[PBEsol ΔSCF on r2SCAN+rVV10 geometries] clean (100) surface of germanium with p(2×2) ordering of buckled dimers, surface Ge atom (bonded to 3 Ge, and to C of the adsorbate; 0.4 Å below the adsorbate-free surface's top heavy atom; one of 2 alike) beside the adsorbed product of the step AlMe2* → AlMe* + Me* (earlier: AlMe3 monomer dissociates at its bond to Me), 0.78 nm⁻² coverage (remark: its lab check passed, but had no case like this; a 3p hole stands in for the 3d one; the product may have lower forms): binding energy E_b of the germanium 3d5/2 level with respect to the vacuum level of the surface without adsorbates (calibrated to one measured line) = 33.82 eV, ΔE_B(Ge 3d5/2) relative to the substrate line = 0.00 eV
[HSE06 ΔSCF on r2SCAN+rVV10 geometries] fluorinated monoclinic HfO2(001), with 7.6 bridging F per nm², Ge atom (bonded to 4 H) of intact adsorbed GeH4, coverage 0.95 per nm² (remark: its lab check passed, but had no case like this; one of several forms of this termination; the surface is metastable, as it has a lower form; a 3p hole stands in for the 3d one): binding energy E_b of the germanium 3d5/2 level with respect to the vacuum level of the surface without adsorbates (calibrated to one measured line) = 36.65 eV
[PBEsol ΔSCF on r2SCAN+rVV10 geometries] Si₀.₅Ge₀.₅(100) with OH and H coadsorbed at the Si and Ge sites, respectively, of every dimer, on alternate sides of the row, surface Ge atom (bonded to H and 2 Si, and to C of the adsorbate; 1.4 Å below the adsorbate-free surface's top heavy atom) beside reacted C2H4 (inserted into a surface Ge-Si bond), 0.82 nm⁻² coverage (remark: one random arrangement of the alloy; a 3p hole stands in for the 3d one; other products may be lower): binding energy E_b of the germanium 3d5/2 level with respect to the vacuum level of the surface without adsorbates (calibrated to one measured line) = 33.76 eV, ΔE_B(Ge 3d5/2) relative to the substrate line = 0.39 eV